Computed values

crystal, symmetry, system, functional, result
Nb4Ru5Ni, C2/m, "(110) surface plane, 8.0 Å film", PBEsol, vacuum work function 4.18 eV
KFeF3, Pm-3m, "strontium-for-potassium substitution, 1 in 8", WC, electronic density of states near the Fermi level (within about 0.4 eV) 0.650 states/eV per atom; spin polarization near EF -99.98 %; total spin moment ms of the cell 31 μ_B; highest spin magnetic moment among all atomic sites 3.554 μ_B